We ran transition-state theory on r2SCAN+rVV10 on one Cl2 molecule in amorphous phase of SiO₂ (at one supercell's bottleneck, ringed by 9 Si and 9 O atoms and centred 2.17 Å from the nearest atom of the empty host, with a closest Cl–O contact of 2.71 Å) (remark: not checked against measurements; a learned potential made the glass; may hold only below about 10^2 Pa; uncertain by an order of magnitude or more; a real film may be far more permeable) and found that its log_10 of the 25 °C dilute-gas permeability through that cell, expressed in mol s⁻¹ m⁻¹ Pa⁻¹ is -37.6. We ran transition-state theory on r2SCAN+rVV10 on one Ne atom in carbon-doped oxide (SiCOH) with one CH3 for every three Si (amorphous Si₃₀C₁₀O₅₅H₃₀ model) (one cell's bottleneck, 13 Si/13 O ring, center 1.55 Å from nearest undisplaced glass atom, min. contact Ne–H 2.25 Å) (remark: not checked against measurements; the glass is a bond-switching model; uncertain by an order of magnitude or more; a real film may be far more permeable) and found that its log_10 of the 25 °C dilute-gas permeability through that cell, expressed in mol s⁻¹ m⁻¹ Pa⁻¹ is -16.5, its log_10 of the 200 °C dilute-gas permeability through that cell, expressed in mol s⁻¹ m⁻¹ Pa⁻¹ is -15.4 and its log_10 of the 400 °C dilute-gas permeability through that cell, expressed in mol s⁻¹ m⁻¹ Pa⁻¹ is -14.8. We ran transition-state theory on r2SCAN+rVV10 on one Kr atom in amorphous SiOCN (hydrogen content 11 at.%, cell composition Si₄₀O₄₀N₁₈C₁₀H₁₄) (at the diffusion bottleneck of one supercell, ring containing 9 Si, 2 C, 4 N and 3 O, centred 1.82 Å from the nearest atom of the undistorted network, closest approach Kr···H 2.44 Å) (remark: not checked against measurements; the glass is a bond-switching model; uncertain by an order of magnitude or more; a real film may be far more permeable) and found that its log_10 of the 200 °C dilute-gas permeability through that cell, expressed in mol s⁻¹ m⁻¹ Pa⁻¹ is -32.9 and its log_10 of the 400 °C dilute-gas permeability through that cell, expressed in mol s⁻¹ m⁻¹ Pa⁻¹ is -27.4.